At the AM05 level, a neutral Li vacancy (next to 3 Sb) in Li6AsSb (space group P-6m2) (24-atom cell, from the pure elements) (remark: doubtful: it includes the strain energy of another functional's geometry) shows a defect formation energy of 1.39 eV.

According to HSE06, a neutral P vacancy (site 1 of 2) in B3P2As (space group P3m1) (24-atom cell, from the pure elements) (remark: doubtful: it includes the strain energy of another functional's geometry) has a defect formation energy of 5.05 eV.

At the r²SCAN level, Sn2CdMgF12 (space group No. 139) (remark: doubtful) shows a mean distance from Mg to its 6 nearest neighbours of 2.039 Å.

When undoped GaN (P63mc) is measured, the band gap is 3.44 eV (direct). At the PBEsol level, a Be_Ga center in gallium nitride (GaN) (1 in 18) shows a calculated widest gap near the Fermi level of 2.045 eV and a calculated gap between filled and empty levels of 0.000 eV.